First-principles data

Within PET-OMat-S (machine-learned potential), Cu2Sb-type manganese aluminum germanide in P4/nmm (+1% uniaxial strain along [100], other dimensions held) is found to have an energy relative to the unstrained cell of 0.804 meV/atom and a uniaxial stress, positive in tension of 1.714 GPa.